{"formula": "Cs3Rb2I5", "sg": "C2/m", "xc": "DFT (PBEsol)", "hole mass (harmonic mean over directions) [m_e]": 1.115, "shear modulus (Hill average) [GPa]": 4.72, "Young's modulus (Hill average) [GPa]": 12.27, "Poisson's ratio (Hill average)": 0.301, "longitudinal speed of sound in a polycrystal [km/s]": 2.090}
{"formula": "triclinic As3Fe2Ge7P5Si", "sg": "#1", "xc": "DFT (PBEsol)", "hole mass (harmonic mean over directions) [m_e]": 2.138, "median energy of the optical transitions [eV]": 3.016, "energy of mixing from Fe2Si8As3P5 and Fe2Ge8As3P5 in the P1 structure [meV/atom]": 4.842}
{"formula": "monoclinic In2S3", "sg": "#8", "case": "2D slab, layer count 2", "xc": "rVV10", "remark": "doubtful", "hole mass (harmonic mean over directions) [m_e]": 1.956}
{"formula": "trigonal H2ILa", "sg": "#164", "case": "2D slab, 1 layer thick", "xc": "rVV10", "remark": "doubtful: two programs disagree under rVV10", "hole mass (harmonic mean over directions) [m_e]": 1.563}